amorphous phase of In-Ga-Zn-O with 1:3:6 cation stoichiometry, Zn atom (bonded to 4 O; 2.54 Å from the defect) at interstitial H (charge -1; as a hydroxyl; nearest metals Zn at 2.4 Å, Zn at 2.5 Å, Zn at 2.6 Å, Ga at 2.6 Å and Zn at 3.0 Å) | HSE06 on r2SCAN geometries (remark: such values missed their lab check; a learned potential made the glass; metals trap two of the electrons, and in HSE06 such forms are almost never as stable as charge +1; includes a lasting rearrangement of the glass) | C_Q (e²qQ/h) of ⁶⁷Zn: -23.7 MHz
gas-phase reaction B(vinyl)3 → B(vinyl)2 + vinyl | r2SCAN-D4//PBE0-D3(BJ) (remark: not checked against measurements) | bond strength as the dissociation enthalpy at T = 298 K: 397.7 kJ/mol
dissociation of adsorbed MoO₂F₂ into adsorbed MoOF₂ and O on Mo(110) | RPBE//rev-vdW-DF2 (remark: it probably has a faster way to split) | reaction barrier measured from the adsorbed reactant: 0.19 eV | energy of the activated complex relative to the reactant in the gas phase: -2.32 eV
orthorhombic Hf0.5Zr0.5O2(100) on amorphous SiO2, O atom (bonded to 3 Si at 1.80 to 1.86 Å; 4.7 Å from the defect's centre; 4.7 Å into the amorphous SiO2 from the interface) at an O vacancy (charge +2; 4.6 Å into the amorphous SiO2 from the interface) in a stack | HSE06 ΔSCF (remark: atoms' shifts narrowly missed their lab check; one small model of the interface; the alloy is an ordered stand-in; atoms move off their sites; includes this model's interface dipole; not converged with the cell's size) | core-level O 1s binding-energy shift (relative to the mean line inside the orthorhombic Hf0.5Zr0.5O2 without the defect): 4.43 eV
interstitial Mo inside the layer in free-standing monolayer MoS2 (2H) under 2% biaxial compression | DFT-HSE06 (remark: the same atoms are lower as another defect; such values missed their lab check) | E(+/0) - E_VBM: 0.27 eV | E_CBM - E(+/0): 2.23 eV | (+1/0) charge transition level relative to the vacuum level: -6.02 eV | E(0/-) - E_VBM: 2.29 eV | E_CBM - E(0/-): 0.21 eV | (0/-1) charge transition level relative to the vacuum level: -4.00 eV
Al(acac) adsorbed on Rh(211), acac: acetylacetonate | rev-vdW-DF2 | minimum adsorbate–surface Al–Rh distance: 2.47 Å | minimum adsorbate–surface C–Rh distance: 2.14 Å | minimum adsorbate–surface O–Rh distance: 2.20 Å | maximum C–C bond distance in the adsorbate: 1.50 Å | d_max(Al-O) within the adsorbate: 1.89 Å | d_max(C-O) within the adsorbate: 1.36 Å
GaAs (F4̄3m), Si substituting for As at the As core of a 90° Shockley partial, Burgers vector 1/6⟨112⟩, line along ⟨110⟩, glide plane (111), core structure: glide set, with the double-period reconstruction, one defect per 16.0 Å of line | DFT-r2SCAN | d_min(Si–X) in bulk, X = any neighboring atom, charge state -1: 2.37 Å | Löwdin atomic charge on Si in the bulk (q = -1): -0.07 e
insertion reaction TiBr₄ + SiCl₂ → Ti(SiBrCl₂)Br₃ in the gas phase | ωB97X-D3(BJ) | Hirshfeld (stockholder) charge of titanium in the product: 0.26 e | Hirshfeld (stockholder) charge of silicon in the product: 0.18 e
solution-phase oxidation by HO₂⁻ of the Ge–Sn linkage in GeH₃–SnH₃ (a cluster mimicking GeSn, with water as solvent), 3 addl. explicit H2O, 1 M etchant, alt. path (not lowest found), stepwise oxidation | LC-ωPBE-D3(BJ)/SMD//B3LYP-D4 (remark: this method missed its lab check) | effective activation Gibbs energy at 25 °C (maximum rise above the lowest preceding minimum, reactants included): 141.9 kJ/mol
HF₂⁻ attack on a SiH₂(OH)-Ge(SiH₃)₃ cluster representing SiGe with Si–Ge bond rupture in aqueous medium, associative pathway, 3 additional explicit waters, etchant concentration 1 mol/L | LC-ωPBE-D3(BJ)/SMD//B3LYP-D4 (remark: this method missed its lab check; the change with temperature is unreliable; rough, as its top isn't a saddle; ωB97M-V's barriers for Ge and SiGe are far above those from measured etch rates) | log10(k_Eyring/s⁻¹) per bond at 80 °C with 1 mol/L etchant: 2.2
SiC (P6₃mc), slip by 1/3[11̄00] on the (0001) plane, 6H polytype, glide-set plane, hole-doped to a carrier density of 2×10²⁰ cm⁻³ | PBEsol on r2SCAN geometries (remark: not checked against measurements) | unstable SFE with out-of-plane relaxation only: 2807 mJ/m² | γ-surface energy at the full slip vector, atoms relaxed only perpendicular to the slip plane: 2.8 mJ/m²
(100) face of bare copper, ordered monolayer of the thiol C18H38S (R-SH → RS* + ½ H2, R = octadecyl), surface density 5.26 molecules per nm², 2 in each cell | rev-vdW-DF2 (remark: this kind of calculation missed its lab check; without the metal adatoms that real thiolates bind; such tilts were far too large) | average chain tilt angle with respect to the surface normal: 29.5 deg
solid Zr(C5H5)(NMe2)2Cl, molecular solid in P21/c, primitive cell of 4 formula units, assumed to pack like the corresponding titanium compound | PBE0-D4//rev-vdW-DF2 (remark: the same calculation in rev-vdW-DF2 missed its lab check on differences between like compounds) | E_sub (no ZPE or thermal corrections): 84.0 kJ/mol | molar enthalpy of sublimation at T = 298 K, taken as the electronic sublimation energy minus 2RT: 79.0 kJ/mol | DFT-D4 dispersion term in the electronic sublimation energy: 83.3 kJ/mol
a bilayer of MoSSe (Se-Mo-S from the bottom) on MoSSe (S-Mo-Se from the bottom) with its upper layer shifted 7/12 of the cell's long diagonal from AbA AcA stacking, sites lettered from the bottom, anions in capitals, AbA BaB is at 1/3 | r2SCAN+rVV10 (remark: not checked against measurements) | energy difference ΔE with respect to the AbA BaB stacking order: 26.06 meV per unit cell | distance from the top atomic plane of the lower layer to the bottom atomic plane of the upper layer: 3.443 Å
IrF₃_ads on iridium (111) | rev-vdW-DF2 (remark: this method missed its lab check) | adsorption energy, with more negative values meaning stronger binding: -4.26 eV | formation energy w.r.t. Ir(s) + HF(g) + H₂(g): 1.29 eV
gas-phase reaction SiH2Me2 + HF → SiHMe2F + H2 | PBE0-D3(BJ) | modulus of the imaginary harmonic frequency of the transition structure: 1040 cm-1 | breaking F-H bond length in the transition state: 1.225 Å | breaking Si-H bond length in the transition state: 1.720 Å | length of the incipient H-H bond at the saddle point: 0.948 Å | transition-state Si-F bond length (bond being formed): 2.005 Å